DFT results

monoclinic ordered BaI1.25Cl0.75 (space group Pm) / PBE (remark: doubtful: it includes the strain energy of another functional's geometry) / mixing energy relative to BaCl2 and BaI2 in the Pnma structure: 1.152 meV per atom